{"compound": "indium phosphide (InP)", "system": "O on the P site (OP), q = 0, point group Td", "method": "RPBE at r2SCAN's lattice", "remark": "may depend on the cell's size and k-points", "mean distance from O to 4 In neighbours (for the defect's O) [Å]": 2.329}
{"compound": "aqueous oxidation of the Si-Si bond of SiF3-SiH2CH3 (a cluster model of carbon-doped silicon) by H2O2", "system": "microsolvated by 3 additional H2O, c(etchant) = 1 mol/L, oxidation in multiple steps", "method": "LC-ωPBE-D3(BJ)/SMD//B3LYP-D4", "remark": "this method missed its lab check; the change with temperature is unreliable", "log10 of the Eyring rate per bond in s⁻¹ (80 °C, 1 mol/L of etchant)": -1.7}
{"compound": "gaseous Ge(OH)3", "system": "name: trihydroxogermanium", "method": "G0W0@ωB97X-D3(BJ)//ωB97X-D3(BJ)", "remark": "not checked against measurements", "binding energy of occupied level 7 (counted from the highest, with levels of like energy grouped) [eV]": 14.6, "binding energy of occupied level 8 (counted from the highest, with levels of like energy grouped) [eV]": 17.2, "binding energy of occupied level 9 (counted from the highest, with levels of like energy grouped) [eV]": 19.2, "binding energy of occupied level 10 (counted from the highest, with levels of like energy grouped) [eV]": 30.8, "binding energy of occupied level 11 (counted from the highest, with levels of like energy grouped) [eV]": 31.5}
{"compound": "wurtzite ZnO with Al on 4.17% of the cation sites and compensating vacancies on 2.08% of the cation sites", "system": "stress-free, one quasi-random Zn45Al2O48 cell, uniform polarization reversal through the layered hexagonal structure", "method": "LDA", "remark": "not checked against measurements", "switching barrier [meV per formula unit]": 106.1, "energy of the reversed state relative to the start, with the dopants left in place [meV per formula unit]": 0.2}
{"compound": "diffusion of subsurface B toward the Cu(110) surface", "system": "absorbed B (up to 2.15 Å deep) to adsorbed, each in its lowest-energy site, 1.8 atoms/nm²", "method": "BEEF-vdW on rescaled rev-vdW-DF2 geometries", "remark": "not checked against measurements; a host atom moved far off its site; the saddle leads to a state with a displaced host atom", "overall barrier (without zero-point energy) [eV]": 0.27}
{"compound": "Os₂Al₃", "space_group": "I4/mmm", "system": "unsupported 1.32-nm-thick nanosheet with (110) faces, made, 6-atomic-layer-thick film", "method": "PBEsol on rescaled r2SCAN geometries", "density of states at the Fermi level [states/(eV atom)]": 0.684}
{"compound": "β-Si₃N₄(0001) with surface densities of 6.0 nm⁻² for NH₂ and 6.0 nm⁻² for NH", "system": "band of the rock of NH2 bonded to Si (2 modes per cell) at the reacting site after the step N-H* + Mo(NtBu)2(NMe2)2 → N-Mo(NtBu)2(NMe2)* + HNMe2, slab model with a cell area of 1.5 nm²", "method": "PBEsol", "remark": "not checked against measurements; the product may have lower forms; rough, from few k-points", "infrared intensity (per cell, summed over both in-plane directions) [km/mol]": 120}
{"compound": "baddeleyite (zirconia)", "system": "C on the O site (CO), at the O site with 3 Zr neighbors (average distance 2.09 Å), spin moment 0 μB in the +6 charge state and 1 μB in the +5 charge state", "method": "HISS", "remark": "it has rearranged away from the named sites; one charge is never the lowest (negative U); an unsure charge correction; the host also self-traps holes; such barriers missed their lab check, and real ones can be far lower", "classical capture barrier from the configuration-coordinate curves (hole capture at charge +5) [eV]": 0.19, "Marcus capture barrier (hole capture at charge +5) [eV]": 0.29}
{"compound": "amorphous In-Ga-Zn oxide (In:Ga:Zn = 4:1:1)", "system": "O atom (bonded to 2 In and 1 Ga; 3.00 Å from the defect) at an O vacancy (charge 0; the missing O was bonded to 3 In and 1 Zn; nearest metals In at 1.9 Å, In at 2.2 Å, Zn at 2.5 Å, In at 2.6 Å and Ga at 3.2 Å)", "method": "HSE06 on r2SCAN geometries", "remark": "such values missed their lab check; a learned potential made the glass", "quadrupole coupling C_Q of ¹⁷O [MHz]": 5.37}
{"compound": "ScAl", "space_group": "Pm-3m", "system": "unsupported 1.18-nm-thick nanosheet with (100) faces, made, conduction along [010] at 300 K, 7 layers of atoms, each face ending in aluminum", "method": "RPBE on rescaled r2SCAN geometries", "remark": "not checked against measurements", "ballistic conductance per width (Fermi level shifted by -0.2 eV) [G₀/nm]": 6.65, "ballistic conductance per width (Fermi level shifted by -0.1 eV) [G₀/nm]": 6.13, "ballistic conductance per width (Fermi level shifted by +0.1 eV) [G₀/nm]": 5.41, "ballistic conductance per width (Fermi level shifted by +0.2 eV) [G₀/nm]": 5.47}
{"compound": "alpha-cristobalite SiO₂ (101) surface carrying 4.9 × 10¹⁴ single silanols/cm²", "system": "band of the Si-O stretch of OH bonded to Si (mixed with the motion of the slab's own bonds; one mode per cell) at the reacting site after the step O-HfCl3* + H2Se → O-HfCl2(SeH)* + HCl (earlier: HfCl4 binds at O-H and loses Cl as HCl), slab model with a cell area of 1.6 nm²", "method": "rev-vdW-DF2", "remark": "the product may have lower forms", "mean length of the stretching bonds [Å]": 1.629}
{"compound": "(NH₂ + H)/Si(100)-(2×1) (one pair per dimer, all NH₂ on one side of the row)", "system": "Cl atom (bonded to Ta; one of 5 alike) of intact adsorbed TaCl5, θ = 0.85 nm⁻²", "method": "r2SCAN ΔSCF on r2SCAN+rVV10 geometries", "remark": "not checked against measurements; less sure, as electrons probably drifted into a level that the hole pulls down", "core-level Cl 2p3/2 binding-energy shift (relative to Cl bonded to Ta in gaseous TaCl5, a mean over 5 such atoms) [eV]": -2.56, "final-state (screening) part of the Cl 2p3/2 shift (relative to Cl bonded to Ta in gaseous TaCl5, a mean over 5 such atoms) [eV]": -1.32}
{"compound": "reaction Al(EtCp)Cl2* → AlCl2* + (EtCp)* on Al/Ir-terminated IrAl(110)", "method": "harmonic transition-state theory on rev-vdW-DF2", "remark": "this method missed its lab check on barriers; an adsorbate's ring lies on the surface, and has nearly left its metal", "log10 of the forward rate constant in s⁻¹ (200 °C)": 7.2, "log10 of the forward rate constant in s⁻¹ (300 °C)": 8.4, "log10 of the forward rate constant in s⁻¹ (400 °C)": 9.3}
{"compound": "gallium nitride (GaN)", "system": "defect pair of Mn on the Ga site and Cd on the Ga site (MnGa–CdGa), charge 0, spin 3/2, about Cs symmetry, nucleus: Cd with 4 N at 2.16 to 2.26 Å, part of the defect, 3.21 Å from the atom with the most spin", "method": "r2SCAN on HSE06 geometries", "remark": "the isotropic part lacks core polarization", "isotropic ¹¹¹Cd hyperfine coupling a [MHz]": -24.6, "axial ¹¹¹Cd hyperfine coupling b (A∥ = a + 2b) [MHz]": -0.11}
{"compound": "ferroelectric orthorhombic hafnium oxide", "system": "defect pair of Y on the Hf site and Ta on the Hf site (YHf–TaHf), lowest-energy configuration for each charge state", "method": "r²SCAN", "remark": "one charge would lose its carrier to a band; not checked against measurements", "transition level above valence band (+1/0) [eV]": -0.12, "pressure coefficient of the transition level's height above the valence band (+1/0) [meV/GPa]": -3, "pressure coefficient of the transition level's depth below the conduction band (+1/0) [meV/GPa]": 14}
{"compound": "alpha-alumina", "system": "defect pair of Cu in an interstitial position and Mg on the Al site (Cuᵢ–Mg_Al), charge state 0", "method": "r²SCAN", "remark": "such values missed their lab check, which had only other elements", "initial-state Al 2p binding-energy shift from the perfect crystal (mean over 3 atoms 3.1 Å from the defect's centre) [eV]": -0.05, "initial-state Al 2p binding-energy shift from the perfect crystal (one atom 3.3 Å from the defect's centre) [eV]": 0.28, "initial-state Al 2p binding-energy shift from the perfect crystal (one atom 3.6 Å from the defect's centre) [eV]": -0.05}